PBE gives W3Ni2 (P4/mmm) a theoretical density of 15.84 g/cc, an average nearest-neighbor distance of 2.658 Å, an a-axis lattice constant of 2.679 Å, a c-axis length of 19.53 Å and an avg. NN distance at the W site (12 neighbors) of 2.736 Å. r2SCAN predicts that AlB2-type niobium diboride has a theoretical density of 6.871 g/cc, an average nearest-neighbor distance of 2.008 Å, an a-axis lattice constant of 3.103 Å, a c-axis length of 3.320 Å and an avg. NN distance at the Nb site (12 neighbors) of 2.442 Å. Experimentally, NbB2 (P6/mmm) has a density of 7000 kg/m³ (hexagonal) and a = 3.089, c = 3.3 Å (ε, AlB2 type). rev-vdW-DF2 gives WAsF (P-6m2) a theoretical density of 9.731 g/cc, an average nearest-neighbor distance of 2.489 Å, an a-axis lattice constant of 2.876 Å, a c-axis length of 13.23 Å and an avg. NN distance at the As site (9 neighbors) of 2.802 Å. PBEsol predicts that Ge3Si3Sb8 (Pm) has a theoretical density of 4.742 g/cc, an average nearest-neighbor distance of 2.652 Å, an a-axis lattice constant of 10.86 Å, a cell length b of 4.368 Å, a c-axis length of 10.87 Å and a β angle of the conventional unit cell of 120.0 degrees. PBEsol predicts that Pb2HfZrO6 (Fm-3m) has a theoretical density of 9.228 g/cc, an average nearest-neighbor distance of 2.228 Å, an a-axis lattice constant of 8.250 Å and an avg. NN distance at the Pb site (12 neighbors) of 2.917 Å. r2SCAN predicts that CuCdScO3 (P3m1) has a theoretical density of 6.311 g/cc, an average nearest-neighbor distance of 2.174 Å, an a-axis lattice constant of 3.240 Å, a c-axis length of 7.781 Å and an avg. NN distance at the Sc site (6 neighbors) of 2.153 Å. PBE gives elpasolite CLLC a theoretical density of 3.255 g/cc, an average nearest-neighbor distance of 2.893 Å, an a-axis lattice constant of 10.84 Å and an avg. NN distance at the Li site (6 neighbors) of 2.641 Å. As measured, it has a = 10.724 Å (elpasolite (cubic K2NaAlF6 type), powder X-ray diffraction). As measured, Cs2LiLaCl6 (elpasolite, Fm-3m) has a density of 3.3 g/cm³ (single crystal, Ce-doped). LDA predicts that Fe2Co2Mn (I4mm) has a theoretical density of 9.755 g/cc, an average nearest-neighbor distance of 2.374 Å, an a-axis lattice constant of 2.386 Å, a c-axis length of 17.02 Å and an avg. NN distance at the Mn site (12 neighbors) of 2.393 Å. PBE predicts that LuTiNbAl (Pmm2) has a theoretical density of 7.214 g/cc, an average nearest-neighbor distance of 2.910 Å, an a-axis lattice constant of 2.966 Å, a cell length b of 4.900 Å, a c-axis length of 5.429 Å and an avg. NN distance at the Ti site (12 neighbors) of 3.036 Å. PBE predicts that Si3P4 (P63/m) has a theoretical density of 2.268 g/cc, an average nearest-neighbor distance of 2.255 Å, an a-axis lattice constant of 9.780 Å, a c-axis length of 3.679 Å and an avg. NN distance at the P site (3 neighbors) of 2.259 Å. PBE gives ReRu (R-3m) a theoretical density of 16.59 g/cc, an average nearest-neighbor distance of 2.727 Å, an a-axis lattice constant of 2.731 Å, a c-axis length of 13.35 Å and a shortest Ru–X distance (X any atom) of 2.727 Å. PBEsol predicts that MoGe2C3 (P63mc) has a theoretical density of 6.304 g/cc, an average nearest-neighbor distance of 1.980 Å, an a-axis lattice constant of 3.189 Å, a c-axis length of 16.59 Å and an avg. NN distance at the Ge site (4 neighbors) of 1.972 Å. PBE gives NbMoN2 (P-3m1) (P-3m1 order with 62% unlike pairs) a theoretical density of 8.604 g/cc, an average nearest-neighbor distance of 2.200 Å, an a-axis lattice constant of 5.796 Å and a c-axis length of 5.754 Å. PBEsol gives gray arsenic a theoretical density of 5.965 g/cc, an average nearest-neighbor distance of 2.537 Å, an a-axis lattice constant of 3.788 Å, a c-axis length of 10.07 Å and an avg. NN distance at the As site (3 neighbors) of 2.537 Å. In the lab, it shows a density of 5.78 g/cm³ (gray, 298 K) and a = 3.76, c = 10.548 Å (α (metallic, rhombohedral), 299 K). PBEsol predicts that zinc-blende gallium antimonide (F-43m) (remark: doubtful) has a theoretical density of 5.571 g/cc. Measurements on GaSb (F-43m) find a density of 5.6 g/cm³ (zincblende, 300 K). LDA predicts that TaGeSi (Cm) has a theoretical density of 10.45 g/cc, an average nearest-neighbor distance of 2.674 Å, an a-axis lattice constant of 12.45 Å, a cell length b of 4.658 Å, a c-axis length of 4.736 Å and a β angle of the conventional unit cell of 102.0 degrees.